Simulation summary

formula	symmetry	case	functional	remark	result
4H-SiC(0001), with one OH on each top Si atom	-	ordered monolayer of the silanetriol C11H26O3Si (O-H* + R-Si(OH)3 → O-Si(OH)2R* + H2O, R = undecyl), 4.88 molecules per nm², 2 per cell	rev-vdW-DF2	not checked against measurements; on the hexagonally stacked one of this polytype's two terraces; the silanes aren't cross-linked	reaction energy per molecule relative to the uncoated surface and gas-phase molecules (negative = favorable) -0.68 eV; area-normalised energy of reaction between the uncoated substrate and the vapour (negative when exothermic) -3.3 eV/nm²
InGaZnO4 quenched into the amorphous state at 3 K ps⁻¹	-	Ga atom (bonded to 4 O; to 5 O without the defect; 2.75 Å from the defect) at an O vacancy with one H 3.7 Å away (charge -1; as H on metal; the missing O was bonded to 1 In, 1 Ga and 2 Zn; the metals nearest to the vacant site are Ga at 1.2 Å, Ga at 1.7 Å, Ga at 2.8 Å, Zn at 3.0 Å and In at 3.3 Å)	LAK on r2SCAN geometries	such values missed their lab check; a learned potential made the glass; it may ionize in a larger cell; metals trap two of the electrons, and in HSE06 such forms are almost never as stable as charge +1	⁷¹Ga quadrupole coupling C_Q (eQV_zz/h) 14.2 MHz
amorphous indium gallium zinc oxide with an atomic ratio of In:Ga:Zn = 3:1:1	-	O atom (bonded to 3 In and 1 Zn; 3.89 Å from the defect) at interstitial H (charge -1; as H on metal; nearest metals Zn at 1.7 Å, In at 1.8 Å, Zn at 2.8 Å, Ga at 3.1 Å and In at 3.2 Å)	HSE06 on r2SCAN geometries	such values missed their lab check; a learned potential made the glass; usually not the lowest form at this charge	¹⁷O quadrupolar coupling constant C_Q -2.43 MHz
wurtzite CdSe (P63mc) with an Ga-for-Cd substitution level of 2.78%, 4.9×10²⁰ per cm³	-	periodically arranged neutral impurities, cell dimensions from r2SCAN+rVV10 for the undoped crystal, no spin-orbit interaction	HSE06 on r2SCAN geometries	not checked against measurements	doping-induced valence band edge shift (aligned at the host cores) -0.037 eV; unfolded spectral weight of the valence band maximum 96 %; percentage contribution of gallium to the valence band maximum (VBM) 0.1 %; doping-induced conduction band edge shift (aligned at the host cores) -0.157 eV; spectral weight retained by the conduction band edge 95 %; gallium character of the conduction band edge 4.3 %
bixbyite In2O3	Ia-3, #206	Mo_In defect, charge +2, spin 1/2, on the In site with 6 O at a mean 2.19 Å, about C2 symmetry, nucleus: In with 6 O at 2.11 to 2.29 Å, 3.39 Å from the atom with the most spin, mean of 2 alike	r2SCAN on HSE06 geometries	the isotropic part lacks core polarization	indium-115 isotropic HFC constant 274 MHz; anisotropic ¹¹⁵In hyperfine interaction constant b (A∥ = a + 2b) 5.28 MHz
the reaction CO* → C* + O* on Al/Co-terminated CoAl(110) precovered with 6.6 O per nm²	-	0.91 nm² cell	harmonic transition-state theory on RPBE//rev-vdW-DF2	-	log10 of the reverse rate coefficient in s⁻¹ per surface site at 300 °C, for unit coverages of the reacting species 0.2
H adatom on Si-terminated tetragonal MoSi2(112) at an H precoverage of 4.8 nm⁻²	-	A = 1.65 nm²	RPBE//rev-vdW-DF2	the same calculation in rev-vdW-DF2 missed its lab check on clean surfaces; the clean surface's cell may differ in width	change in adsorption energy relative to the clean surface (positive = weaker binding) 0.32 eV
wurtzite AlN	-	As_Al defect, spin magnetic moments of 0 and 1 μB in charge states +2 and +1, respectively	HISS	one charge is never the lowest (negative U); such values missed their lab check	vertical optical emission energy, conduction band to defect, charge +2 before capture 0.88 eV; vertical photoionisation energy for electron release from charge state +1 4.35 eV; vertical emission energy for radiative hole capture at charge state +1 2.27 eV; vertical hole photoionization energy of the defect in charge state +2 5.74 eV
C diffusion along the Σ3 (110) twist grain boundary in bcc Mo	-	-	DFT-PBEsol	the same calculation in r2SCAN missed its lab check	activation energy for migration of interstitial C along [1-12] 1.91 eV; activation energy for migration of interstitial C along [1-1-1] 2.11 eV
SiH3SiHSiH3 adsorbed on Si-terminated TaSi2(10-12) with 11.8 × 10¹⁴ atoms/cm² of predeposited Si	-	A = 1.53 nm²	rev-vdW-DF2	this method missed its lab check on clean surfaces; an adsorbate has partly split; an adsorbed state may be short-lived	change in adsorption energy relative to the clean surface (positive = weaker binding) 0.33 eV
Si	Fd-3m, #227	ordered alloy formed by replacing 1 out of every 8 Si atoms with As, cell formula Si7As, SG P-43m, charge 0	DFT (r2SCAN)	good to about 1 Å³	ΔV per As atom vs. the undoped host 1.4 Å^3
HfO4Zr	Pc, #7	C_O-W_Hf pair, polar orthorhombic phase, Hf and Zr in alternate (001) planes, charge -1, spin 1/2, on the O site with 1 Hf and 2 Zr at a mean 2.11 Å, about C1 symmetry, nucleus: Zr with 6 O at 2.05 to 2.25 Å and 1 C at 2.22 Å, 3.17 Å from the atom with the most spin	hybrid DFT (HSE06)	hardly checked against measurements for such a metal; the isotropic part is numerically unsure by about 3 MHz; the isotropic part lacks core polarization	⁹¹Zr isotropic hyperfine coupling constant 9.22 MHz